adsorbate-free rutile-type SnO₂(110), reaction Sn(SCH3)* + CH3SH(g) → Sn(SCH3)2* + H* (on O) at a top Sn atom (originally bonded to 5 O), 1.29 nm² cell by RPBE//r²SCAN+rVV10 (remark: not checked against measurements; a state may be metastable; sensitive to the slab's thickness) => ΔE of ligand uptake 0.06 eV
(101) surface of ZnF₂, reaction Zn* + F* + CH4(g) → Zn(CH3)* + HF(g) at a top Zn atom (originally bonded to 5 F), 1.32 nm² cell by RPBE//r²SCAN+rVV10 (remark: not checked against measurements) => ΔE of ligand uptake 1.83 eV
(100) surface of β-ZrF₄ with one ZrF₄ unit added, reaction Zr* + F* + SiI4(g) → ZrI* + SiFI3(g) at the added Zr atom (originally bonded to 6 F), 1.54 nm² cell by RPBE//r²SCAN+rVV10 (remark: not checked against measurements) => ΔE of ligand uptake -0.02 eV
(110) surface of MgF₂, reaction Mg* + F* + Zn(C2H5)2(g) → Mg(C2H5)* + ZnF(C2H5)(g) at a top Mg atom (originally bonded to 5 F), 1.58 nm² cell by rev-vdW-DF2//r²SCAN+rVV10 (remark: not checked against measurements) => ΔE of ligand uptake 2.30 eV
bare monoclinic ZrO2(-111), reaction Zr(OiPr)3* + iPrOH(g) → Zr(OiPr)4* + H* (on O) at a top Zr atom (originally bonded to 6 O), 1.33 nm² cell by r²SCAN+rVV10 (remark: not checked against measurements; a state may be metastable; crowded by its periodic images; the last uptake includes an O atom's return to its site) => ΔE of ligand uptake -0.84 eV
bare bixbyite Y2O3(111), reaction Y(OCH3)* + CH3OH(g) → Y(OCH3)2* + H* (on O) at a top Y atom (originally bonded to 5 O), 1.94 nm² cell by r²SCAN+rVV10 (remark: not checked against measurements; a state may be metastable) => ΔE of ligand uptake -1.77 eV
(0001) surface of LaF₃, reaction La(dmae)2* + F* + Hdmae(g) → La(dmae)3* + HF(g) (dmae = 2-dimethylaminoethoxide) at a top La atom (originally bonded to 9 F), 1.33 nm² cell by HSE06-D3(BJ)//r²SCAN+rVV10 (remark: not checked against measurements; a state may be metastable; crowded by its periodic images) => ΔE of ligand uptake 0.21 eV
FeF3(01-12) at its fivefold site, reaction Fe* + F* + HCl(g) → FeCl* + HF(g) at a top Fe atom (originally bonded to 5 F), 1.33 nm² cell by HSE06-D3(BJ)//r²SCAN+rVV10 (remark: not checked against measurements; a state may be metastable) => ΔE of ligand uptake 0.00 eV
ScF3(100) at its sixfold site, reaction Sc(NH3)* + NH3(g) → Sc(NH3)2* at a top Sc atom (originally bonded to 6 F), 1.62 nm² cell by r²SCAN+rVV10 (remark: not checked against measurements; a state may be metastable) => ΔE of ligand uptake -0.67 eV
(100) surface of AgCl, reaction Ag* + THF(g) → Ag(THF)* at a top Ag atom (originally bonded to 4 Cl), 1.81 nm² cell by ωB97M-V//r²SCAN+rVV10 (remark: not checked against measurements; the whole slab distorted, so it may not be the real surface) => ΔE of ligand uptake -0.72 eV
GaF₃(011̄2) slab with one more GaF₃ unit, reaction Ga* + F* + CH3OH(g) → Ga(OCH3)* + HF(g) at the added Ga atom (originally bonded to 6 F), 2.01 nm² cell by ωB97M-V//r²SCAN+rVV10 (remark: not checked against measurements; a state may be metastable) => ΔE of ligand uptake -0.45 eV
β-ZrF₄ (1̄11) surface, reaction ZrH* + F* + H2(g) → ZrH2* + HF(g) at a top Zr atom (originally bonded to 6 F), 1.80 nm² cell by rev-vdW-DF2//r²SCAN+rVV10 (remark: not checked against measurements) => ΔE of ligand uptake 1.97 eV
α-Al₂O₃(0001) slab with a fluorinated surface holding 10.2 F per nm², reaction Al* + F* + HCOOH(g) → Al(HCOO)* + HF(g) at a top Al atom (originally bonded to 3 F and 3 O), in a rebuilt form of the surface, 1.37 nm² cell by RPBE//r²SCAN+rVV10 (remark: not checked against measurements; the surface has many rebuilt forms, and lower ones may exist) => ΔE of ligand uptake -0.71 eV
(101̄4) surface of CoCl₂, reaction Co(dmae)* + Cl* + Hdmae(g) → Co(dmae)2* + HCl(g) (dmae = 2-dimethylaminoethoxide) at a top Co atom (originally bonded to 5 Cl), 1.49 nm² cell by r²SCAN+rVV10 (remark: not checked against measurements) => ΔE of ligand uptake -0.28 eV
BaF2(111), reaction Ba* + F* + HNMe2(g) → Ba(NMe2)* + HF(g) at a top Ba atom (originally bonded to 7 F), 1.48 nm² cell by HSE06-D3(BJ)//r²SCAN+rVV10 (remark: not checked against measurements) => ΔE of ligand uptake 2.09 eV
clean (100) surface of MgO, reaction MgCl2(THF)* + THF(g) → MgCl2(THF)2* at a top Mg atom (originally bonded to 5 O), 1.41 nm² cell by RPBE//r²SCAN+rVV10 (remark: not checked against measurements; a state may be metastable) => ΔE of ligand uptake 0.72 eV